When tetragonal Ta5W2 (space group No. 139) is calculated with r2SCAN meta-GGA, the mean ε2 of the transitions between bands from 800 to 2500 nm is 19.6, the mean absorption of a small sphere in water from 700 to 1350 nm is 6.1 μm² per μm³ and the mean absorption of a small sphere in water from 400 to 700 nm is 13.5 μm² per μm³.